Calculated properties

formula	symmetry	case	method	remark	result
IrLaZn11	P-1, no. 2	neutral O(i) defect, 26 atoms per supercell	DFT-HSE06	-	density of states N(E) averaged over approximately E_F ± 0.4 eV 0.286 states/eV per atom
La3Pt4	R-3, no. 148	Y(La) defect, 1-in-12 replacement	DFT-HSE06	-	density of states N(E) averaged over approximately E_F ± 0.4 eV 0.411 states/eV per atom
ordered InP0.25Sb0.75	Cm, no. 8	-	DFT-PBEsol	-	density of states N(E) averaged over approximately E_F ± 0.4 eV 0.069 states/eV per atom
Al2AuZr	P4/mmm, no. 123	Pd(Au) defect, 1-in-8 replacement	DFT-HSE06	-	density of states N(E) averaged over approximately E_F ± 0.4 eV 0.340 states/eV per atom
N4NbTiW2	Pmm2, no. 25	neutral V(W) defect (site 2 of 2), 32 atoms per supercell	DFT-r2SCAN	-	density of states N(E) averaged over approximately E_F ± 0.4 eV 0.236 states/eV per atom
LaRh6Si3Sb	P-6m2	Pb substituting for Si, 1 in 9	r²SCAN+SOC	-	density of states N(E) averaged over approximately E_F ± 0.4 eV 0.409 states/eV per atom
GaPd2Sr	P63/mmc, no. 194	neutral V(Sr) defect, 32 atoms per supercell	SOGGA	-	density of states N(E) averaged over approximately E_F ± 0.4 eV 0.445 states/eV per atom
Ag3GaY4	R-3m, no. 166	neutral Ag(Y) defect (next to 5 Ag and 3 Ga), 32 atoms per supercell	DFT-PBEsol	-	density of states N(E) averaged over approximately E_F ± 0.4 eV 0.791 states/eV per atom
La2AuGe	P4/mmm	Pt substituting for Au, 1 in 8	DFT-PBEsol	-	density of states N(E) averaged over approximately E_F ± 0.4 eV 0.804 states/eV per atom
Ag2AlMnS4	I-4, no. 82	-	DFT-PBEsol	doubtful: the average over energy may be far from the value at the Fermi level itself, and can even change the other way	density of states N(E) averaged over approximately E_F ± 0.4 eV 0.319 states/eV per atom
Sc2ZrNi4Si4	Immm	Ge substituting for Si (9-fold site), 25% Ge	AM05	-	density of states N(E) averaged over approximately E_F ± 0.4 eV 0.516 states/eV per atom
Sb5Se8	F-43m, no. 216	S(Se) defect (3-fold site), 1-in-32 replacement	r²SCAN+SOC	doubtful: the cells may differ in a second way, such as a distortion that only some of them made, so their differences needn't come from the stated change	density of states N(E) averaged over approximately E_F ± 0.4 eV 0.193 states/eV per atom
BaGa2Mg3	C2/m, no. 12	-	MS1	-	density of states N(E) averaged over approximately E_F ± 0.4 eV 0.459 states/eV per atom
Hf4IrMn3	Pmmm, no. 47	-	DFT-PBEsol	-	density of states N(E) averaged over approximately E_F ± 0.4 eV 0.959 states/eV per atom; spin polarization P close to the Fermi level -34.35 %; Voigt–Reuss–Hill shear modulus 77.74 GPa; polycrystalline Young's modulus (Hill) 204.8 GPa; maximum spin magnetic moment on a single atom 0.536 μ_B; Poisson's ratio (Hill) 0.318
Mo3Te8V	Pmm2, no. 25	Bi(Te) defect (site 2 of 4), 1-in-16 replacement	v2-sregTM	-	density of states N(E) averaged over approximately E_F ± 0.4 eV 0.541 states/eV per atom; spin polarization P close to the Fermi level -9.02 %; net magnetic moment of the simulation cell (spin only) 1.295 μ_B; maximum spin magnetic moment on a single atom 0.829 μ_B
Mg2YSnN	P4/mmm	-	BEEF-vdW	-	density of states N(E) averaged over approximately E_F ± 0.4 eV 0.102 states/eV per atom
NbSi2Zr2	P4/mbm, no. 127	W(Nb) defect, 1-in-6 replacement	OFR2	-	density of states N(E) averaged over approximately E_F ± 0.4 eV 0.453 states/eV per atom
A15 Nb3Te	-	-	DFT (LDA)	-	density of states N(E) averaged over approximately E_F ± 0.4 eV 0.551 states/eV per atom
Au3Hf2Rh	P4mm, no. 99	neutral V(Rh) defect, 24 atoms per supercell	DFT (LDA)	-	density of states N(E) averaged over approximately E_F ± 0.4 eV 0.419 states/eV per atom
SnYZn	P63/mmc, no. 194	In(Sn) defect, 1-in-12 replacement	r²SCAN+SOC	-	density of states N(E) averaged over approximately E_F ± 0.4 eV 0.158 states/eV per atom
Si3CGe2	Cm	-	DFT-r2SCAN	-	density of states N(E) averaged over approximately E_F ± 0.4 eV 0.037 states/eV per atom
In2IrZn	P63/mmc, no. 194	-	WC	-	density of states N(E) averaged over approximately E_F ± 0.4 eV 0.242 states/eV per atom
InMg3	P63/mmc, no. 194	neutral Mg(In) defect, 24 atoms per supercell	DFT (LDA)	-	density of states N(E) averaged over approximately E_F ± 0.4 eV 0.401 states/eV per atom
Ga2SnTi5	Fmmm, no. 69	neutral Sn(Ti) defect (site 3 of 3), 32 atoms per supercell	DFT-HSE06	-	density of states N(E) averaged over approximately E_F ± 0.4 eV 0.754 states/eV per atom